Simulation summary

Sr₄As₂HBr in R3̄m was studied in optB88-vdW, where its elastic Debye temperature equals 211.1 K. ScAgSnS₃ in Cmc2₁ was studied in SevenNet-0+D3(BJ) (machine-learned potential) (remark: doubtful), where its elastic Debye temperature equals 194.2 K. Within GAM, ordered In₁.₅Ga₀.₅NAs in Cm is found to have an elastic Debye temperature of 305.3 K. Mg2SrO3 in P-3m1 was studied in LDA, where its elastic Debye temperature equals 630.7 K.